Calculated properties

| crystal | case | theory | remark | result |
|---|---|---|---|---|
| tetragonal (P42/nmc) HfO2 with Al on 12.5% of the cation sites and compensating vacancies on 3.12% of the O sites | clamped to the polar phase's (111) plane at 0% biaxial strain, in its own lowest orientation, one quasi-random Hf28Al4O62 cell | PBEsol | the same calculation in r2SCAN+rVV10 missed its lab check; the tetragonal cell is distorted, and is tetragonal only on average | mean static k value at fixed strain 24.2; strain-clamped static relative permittivity normal to the film, c axis at about 55° to the normal 24.6; lowest principal low-frequency permittivity at constant strain, electronic plus ionic 19.2; intermediate principal low-frequency dielectric constant at constant strain, ionic plus electronic 25.0; largest principal static dielectric constant at fixed strain 28.4 |
| Ti-doped tetragonal HfO<sub>2</sub> (P42/nmc) with 6.25% of the cation sites substituted | Hf<sub>30</sub>Ti<sub>2</sub>O<sub>64</sub> SQS supercell, one configuration, matched to the polar phase's (001) plane at -1% biaxial strain, own lowest-energy orientation | r2SCAN | the same calculation in r2SCAN+rVV10 missed its lab check; the tetragonal cell is distorted, and is tetragonal only on average | mean static k value at fixed strain 28.1; static permittivity normal to the film at fixed strain, with its fourfold axis in the film's plane 32.0; lowest principal low-frequency permittivity at constant strain, electronic plus ionic 18.9; intermediate principal low-frequency dielectric constant at constant strain, ionic plus electronic 31.9; largest principal static dielectric constant at fixed strain 33.3 |
| polar orthorhombic (Pca21) HfO2 with Y on 6.25% of the cation sites, Sc on 6.25% of the cation sites and compensating vacancies on 3.12% of the O sites | stress-free, one quasi-random Hf28Y2Sc2O62 cell | PBEsol | - | mean static k value at fixed strain 22.4; clamped static relative permittivity along a (long axis) 20.0; static relative permittivity ε<sub>r</sub> along the b axis at constant strain 23.2; low-frequency dielectric constant along [001], the polar axis, at constant strain 23.9 |
| vacancy-compensated Ca-doped Pca2₁ Hf<sub>0.5</sub>Zr<sub>0.5</sub>O<sub>2</sub>, Ca on 3.12% of cation sites and vacancies on 1.56% of O sites | (001) film, biaxial strain ε = +2%, one quasi-random cation arrangement in a Zr<sub>16</sub>Hf<sub>15</sub>CaO<sub>63</sub> cell | r2SCAN | not checked against measurements | mean static k value at fixed strain 26.5; through-thickness static dielectric constant at fixed strain 28.0; ⟨ε<sub>∞</sub>⟩ 4.79; clamped static relative permittivity along a (long axis) 21.6; static relative permittivity ε<sub>r</sub> along the b axis at constant strain 30.0; low-frequency dielectric constant along [001], the polar axis, at constant strain 28.0 |
| tetragonal (P42/nmc) Hf0.5Zr0.5O2 with uncompensated vacancies on 3.12% of the O sites | stress-free, one quasi-random Hf16Zr16O62 cell | LDA | the same calculation in r2SCAN+rVV10 missed its lab check | mean static k value at fixed strain 47.7; lowest principal low-frequency permittivity at constant strain, electronic plus ionic 19.6; intermediate principal low-frequency dielectric constant at constant strain, ionic plus electronic 60.9; largest principal static dielectric constant at fixed strain 62.4 |
| perovskite CaTiO<sub>3</sub> with 1 Mg substituting for Ti and 1 O vacancy per 8 formula units | lowest-energy config. found, stress = 0, SG P1, pseudocubic a ≤ b ≤ c, single domain, 0 K, const. strain | r2SCAN+rVV10 with PBEsol's Born charges and ε∞ | this method missed its lab check; the cell is polar, so this may be a frozen ferroelectric's response; r2SCAN+rVV10 overestimates undoped CaTiO3's permittivity | avg. static dielectric constant κ 121; static dielectric tensor component ε<sub>aa</sub> 105; zero-frequency dielectric constant for E ∥ b 144; static permittivity ε<sub>c</sub> 115 |
| polar orthorhombic (Pca21) HfO2 with Y on 12.5% of the cation sites and compensating vacancies on 3.12% of the O sites | stress-free, one quasi-random Hf28Y4O62 cell | r2SCAN+rVV10 | - | mean static k value at fixed strain 22.0; clamped static relative permittivity along a (long axis) 19.1; static relative permittivity ε<sub>r</sub> along the b axis at constant strain 22.1; low-frequency dielectric constant along [001], the polar axis, at constant strain 24.8 |
| tetragonal (P42/nmc) ZrO2 with Se on 6.25% of the anion sites | variable-cell relaxation to zero stress, Zr<sub>32</sub>O<sub>60</sub>Se<sub>4</sub> supercell | r2SCAN | the same calculation in r2SCAN+rVV10 missed its lab check; the tetragonal cell is distorted, and is tetragonal only on average; the cell is held, and may deform if free; linear only in small fields | mean static k value at fixed strain 36.7; lowest principal low-frequency permittivity at constant strain, electronic plus ionic 21.7; intermediate principal low-frequency dielectric constant at constant strain, ionic plus electronic 38.6; largest principal static dielectric constant at fixed strain 49.9 |